Simulation summary

compound; symmetry; theory; D(EF) [per eV per atom]
orthorhombic Ba2S5SnTe; Cmc2_1; r²SCAN+rVV10; 0.11
Sr2ZrPt4Ga3; P-4m2; r2SCAN; 0.67
tetragonal AlO4Rh; I4_1md; r2SCAN; 0.15
SrLaRh5As2; P4/mmm; r2SCAN; 0.45
orthorhombic CoGa4Sc; Cmcm; r2SCAN; 0.33
tetragonal AgNiPd2; P4/mmm; r2SCAN; 0.61
monoclinic Al2In2La3; C2/m; r2SCAN; 0.70
tetragonal AlAu3Y2Zn4; P-4m2; r2SCAN; 0.45